[r2SCAN] Co4Pt3Mn2 (C2/m) (remark: doubtful: it relaxed to a cell whose proportions differ from the given one's by over 8%): energy of formation = -0.2 eV per atom
[PET-OMAD-S (machine-learned potential)] TiPdIn (P6_3/mmc): energy of formation = -0.5 eV per atom
[optB86b-vdW] MgCdZnTe3 (Imm2) (remark: doubtful: it includes the strain energy of another functional's geometry): energy of formation = -0.5 eV per atom
[SevenNet-l3i5 (machine-learned potential)] CdHgO2 (R-3m): energy of formation = -0.7 eV per atom
[PBEsol] TiCu3Ni2 (R3m): energy of formation = -0.1 eV per atom
[PBEsol] Hf3Ti2In3 (P6_3/mcm): energy of formation = -0.2 eV per atom
[SCAN+rVV10] HgAlBSnO6 (R3): energy of formation = -2.0 eV per atom
[SevenNet-0 (machine-learned potential)] HfGeO4 (P4/nbm): energy of formation = -2.6 eV per atom
[PBEsol] ordered Hf2Ge0.5Si0.5 (P4/mcc): energy of formation = -0.8 eV per atom
[HSE06] CaGa4O7 (C2/c) (remark: doubtful: it includes the strain energy of another functional's geometry): energy of formation = -2.2 eV per atom
[SG4] Ta4Mo2Zn3Ga (Amm2): energy of formation = 0.0 eV per atom
[r²SCAN+SOC] Nb5B2P (I4/mcm): energy of formation = -0.9 eV per atom
[PET-MAD-S 1.6 (machine-learned potential)] MgCd2ZnS3Te (Pm): energy of formation = -1.0 eV per atom
[TM] CsPbTlCl6 (P312) (remark: doubtful: it includes the strain energy of another functional's geometry): energy of formation = -1.3 eV per atom
[HSE06] KPbF2Br (Cmcm): energy of formation = -2.2 eV per atom
[HSE06] VRuAg2 (P4/nmm) (remark: doubtful: it includes the strain energy of another functional's geometry): energy of formation = -0.1 eV per atom
[HSE06] Cu7Al6 (R-3m) (remark: doubtful: it includes the strain energy of another functional's geometry): energy of formation = -0.1 eV per atom
[PBEsol] FePt4Ni4 (I4/mmm): energy of formation = -0.1 eV per atom
[PBEsol] SrMgH4 (Cmc2_1): energy of formation = -0.4 eV per atom
[rVV10] VSe2 (P63/mmc), sheet, 1 layer: energy of formation = -0.5 eV per atom
[PBEsol] SrSnZnSb2 (Cmc21) (remark: doubtful: it relaxed to a cell whose proportions differ from the given one's by over 8%): energy of formation = -0.4 eV per atom
[PBEsol] Rh2Sb (Pnma): energy of formation = -0.4 eV per atom
[r2SCAN] ZrTi3Co4Ni4Zn4 (I222): energy of formation = -0.3 eV per atom
[RPA@PBEsol] TiV3In2 (Amm2) (remark: doubtful: it includes the strain energy of another functional's geometry): energy of formation = 0.0 eV per atom